Li2AgSn2 [I41/amd], (001) surface, 14.9 Å film; PET-MAD-S 1.6 (machine-learned potential); specific surface energy: 1.12 J m-2
alpha-Ti(0001) [P6_3/mmc], 11.5 Å film; r²SCAN; specific surface energy: 2.20 J m-2 [experimental value: Ti (P63/mmc): mean surface energy 1.7 J/m²]
beta-Y2Si2O7(1 1 0) [C2/m], 5.4 Å film; r2SCAN+rVV10; specific surface energy: 1.38 J m-2
NaO3Br(0 0 1) [P2_13], 6.7 Å film; GGA-PBE (remark: doubtful: it includes the strain energy of another functional's geometry); specific surface energy: 0.23 J m-2